compound	system	method	remark	bond dissociation energy D_0 [eV]
gas-phase dissociation BMe2(NH2) → BMe(NH2) + CH3	-	r2SCAN-D4//ωB97X-D3(BJ)	not checked against measurements	4.07
gas-phase dissociation Sn(vinyl)2 → Sn(vinyl) + C2H3	-	CCSD(T)//ωB97X-D3(BJ)	not checked against measurements	2.81
the gas-phase dissociation SiFBr2 → SiFBr + Br	-	B2GP-PLYP-D3(BJ)//ωB97X-D3(BJ)	not checked against measurements	2.10
gas-phase dissociation BHMeCl → BHMe + Cl	-	CCSD(T)//ωB97X-D3(BJ)	not checked against measurements	5.32
the gas-phase dissociation TaF(OH) → Ta(OH) + F	-	B2GP-PLYP-D3(BJ)//ωB97X-D3(BJ)	not checked against measurements; a ground state's spin is unsure; spin-contaminated	6.75
reaction Si(CF3)(g) → Si(g) + CF3(g)	-	PBE0-D3(BJ)//ωB97X-D3(BJ)	not checked against measurements	2.72
gas-phase dissociation GeMe(NMe2) → Ge(NMe2) + CH3	-	B2GP-PLYP-D3(BJ)//ωB97X-D3(BJ)	not checked against measurements	2.65
the gas-phase dissociation NHSiMe3 → SiMe3 + NH	parent molecule: trimethylsilylaminyl radical	B2GP-PLYP-D3(BJ)//ωB97X-D3(BJ)	not checked against measurements	3.86
the gas-phase dissociation HfH2Cl2 → HfH2Cl + Cl	-	CCSD(T)//ωB97X-D3(BJ)	not checked against measurements	5.51
vapor-phase elimination of atomic Cl from SbCl3(OH2) to give SbCl2(OH2)	-	r2SCAN-D4//ωB97X-D3(BJ)	not checked against measurements	3.47
vapor-phase elimination of atomic Br from SbOBr2 to give SbOBr	-	PBE0-D3(BJ)//ωB97X-D3(BJ)	not checked against measurements	1.40
the gas-phase dissociation CrS3 → CrS2 + S	-	PBE0-D3(BJ)//ωB97X-D3(BJ)	not checked against measurements	2.99
the gas-phase dissociation CF2=CFCH=CH2 → CH2CHCCF2 + F	parent molecule: 1,1,2-trifluoro-1,3-butadiene	r2SCAN-D4//ωB97X-D3(BJ)	not checked against measurements	4.66
unimolecular gas-phase decomposition of Re(OH)2 to Re(OH) + OH	-	B2GP-PLYP-D3(BJ)//ωB97X-D3(BJ)	not checked against measurements; a ground state's spin is unsure	4.59
gas-phase dissociation SiEt4 → SiEt3 + C2H5	-	ωB97M-V//ωB97X-D3(BJ)	not checked against measurements	3.85
the gas-phase dissociation V(OH)3 → V(OH)2 + OH	-	CCSD(T)//ωB97X-D3(BJ)	not checked against measurements	3.99